B1 BaSe
functional: GGA-PBE
ε_∞ (isotropic average): 5.229
mean long-wavelength refractive index: 2.287
birefringence (n_e − n_o): 0.000
experiment: electronic permittivity = 4.97 (rock-salt), refractive index = 2.268 (B1, at 589 nm)

CaMn2As2 in P-3m1, -2% biaxial strain in the (0001) plane
functional: GGA-PBEsol
net magnetization: 0.00 μ_B/atom

Sc2MnSiN4 in P-6m2
functional: PET-OMat-S (machine-learned potential)
average volume per atom: 11.6 Å³/atom

In6PAs5 in P3m1
functional: MACE-MPA-0 (machine-learned potential)
ΔE_f: -0.24 eV per atom

GeSn2N4 in P2_1/m, +1% biaxial strain parallel to (001)
functional: GGA-PBE
theoretical minimum direct band gap: 0.303 eV

rock-salt TiN in Fm-3m
functional: GGA-PBE
mean density of states in a window of roughly ±0.2 eV centred on E_F: 0.405 states/eV per atom
mean magnitude of the group velocity on the Fermi surface: 7.288 10⁵ m/s

Ag3Zn in R-3m
functional: PET-OMat-S (machine-learned potential)
ΔE_f: -0.03 eV per atom

Ag4AuNiSn2 in P-4m2
functional: GGA-PBEsol
mass per unit volume: 11.12 g/cm3
average nearest-neighbour interatomic distance: 2.832 Å
lattice parameter a: 4.141 Å
cell parameter along the c axis: 8.051 Å
Au-site bond length averaged over the 12 nearest neighbours: 2.853 Å